Calculated properties

calcite calcium carbonate was studied in DD-r²SCANH, where its difference between the lowest direct and fundamental band gaps (E_dir − Eg) in DD-r2SCANH equals 0.33 eV. Within r²SCAN, the (110) surface of La5In2 (C2/c) is found to have a WF of 2.74 eV.